Calculated properties

NiTa2Te3 (C2/m) by r2SCAN+rVV10 → atomic volume 23 Å^3/atom
AuKNa2O2 (Pnnm) by DFT-PBE → incompressibility 32 GPa
As4CaNa2Zn3 (Imm2) by r2SCAN+rVV10 → atomic volume 20 Å^3/atom
TiVAs2 (P-3m1) by DFT-r2SCAN → atomic volume 17 Å^3/atom
GaLuPt (Pnma) by DFT-r2SCAN → mass per unit volume 13.14 g/cm^3, ΔE vs. competing phases -72 meV atom⁻¹, cohesion energy 5.47 eV/atom, N(EF) 0.44 per eV per atom
NOU (F-43m) by DFT-PBEsol → net magnetization 0.3 μB per atom
BiCsSe2 (C2/c) by r2SCAN+rVV10 → net magnetization 0.0 μB per atom
BaLa2O4 (Cmcm) by a learned potential, on a structure that the potential relaxed and DFT didn't → MLIP-relaxed volume (no DFT relaxation) 20.29 Å^3/atom, MLFF formation energy E_form of the MLFF-optimised structure without DFT re-optimisation -3.225 eV/atom, machine-learned force field energy above the hull of competing phases (MLFF-optimised geometry, not optimised by DFT) 287 meV atom⁻¹
AuBrS4W2 (Pmc2_1) by r2SCAN+rVV10 → atomic volume 21 Å^3/atom
CsAgCoF6 (P41) by DFT-r2SCAN → formation energy -2.1 eV/atom
Ag3C6CdKN6 (P312) by DFT-r2SCAN → formation energy 0.2 eV/atom
RbAg5S3 (P4/nbm) by r2SCAN+rVV10 → incompressibility 49 GPa